Simulation summary

single O atom on free-standing monolayer 1H-WSe<sub>2</sub> with two Se vacancies, one per face, as close together as possible, where it comes down on the surface by r2SCAN+rVV10 => harmonic wavenumber of the guest with the sheet held still (highest mode) 567 cm-1, harmonic wavenumber of the guest with the sheet held still (2nd highest mode) 487 cm-1, harmonic wavenumber of the guest with the sheet held still (3rd highest mode) 476 cm-1